First-principles data

When an isolated pair of neutral Zr and Sb atoms (lowest electronic state found, spin-unrestricted) is calculated with scalar-relativistic MP2 (remark: less sure, as one determinant describes the pair poorly; unlike r2SCAN's), the net number of unpaired spins (1.8 Å apart) is 1.

When the O–Rb pair (neutral atoms, isolated) (lowest electronic state found, spin-unrestricted) is calculated with scalar-relativistic r2SCAN, the net number of unpaired spins (1.6 Å apart) is 1, the net number of unpaired spins (1.8 Å apart) is 1 and the net number of unpaired spins (2 Å apart) is 1.

We ran scalar-relativistic ωB97M-V on an isolated pair of neutral Cu and Ba atoms (lowest electronic state found, spin-unrestricted) (remark: unlike r2SCAN's) and found that its net number of unpaired spins (0.7 Å apart) is 1.

When the C–Fe pair (neutral atoms, isolated) (lowest electronic state found, spin-unrestricted) is calculated with scalar-relativistic LDA (remark: unlike r2SCAN's), the net number of unpaired spins (0.2 Å apart) is 0.00, the net number of unpaired spins (0.45 Å apart) is 0.00, the net number of unpaired spins (0.5 Å apart) is 0.00, the net number of unpaired spins (0.9 Å apart) is 0.00 and the net number of unpaired spins (1 Å apart) is 0.00.

When the Si–Tl pair (neutral atoms, isolated) (lowest electronic state found, spin-unrestricted) is calculated with scalar-relativistic r2SCAN, the net number of unpaired spins (2 Å apart) is 3, the net number of unpaired spins (2.2 Å apart) is 3 and the net number of unpaired spins (2.4 Å apart) is 3.

We ran scalar-relativistic r2SCAN on an isolated pair of neutral Sn and Lu atoms (lowest electronic state found, spin-unrestricted) and found that its net number of unpaired spins (0.4 Å apart) is 3, its net number of unpaired spins (0.45 Å apart) is 3, its net number of unpaired spins (0.5 Å apart) is 3, its net number of unpaired spins (0.6 Å apart) is 3, its net number of unpaired spins (0.7 Å apart) is 3 and its net number of unpaired spins (0.8 Å apart) is 3.

When the B–La pair (neutral atoms, isolated) (lowest electronic state found, spin-unrestricted) is calculated with scalar-relativistic MP2 (remark: unlike r2SCAN's), the net number of unpaired spins (0.15 Å apart) is 0.00 and the net number of unpaired spins (2 Å apart) is 0.00.

When the Rb–Tl pair (neutral atoms, isolated) (lowest electronic state found, spin-unrestricted) is calculated with scalar-relativistic r2SCAN, the net number of unpaired spins (2.4 Å apart) is 2, the net number of unpaired spins (2.6 Å apart) is 2, the net number of unpaired spins (2.8 Å apart) is 2 and the net number of unpaired spins (3 Å apart) is 2.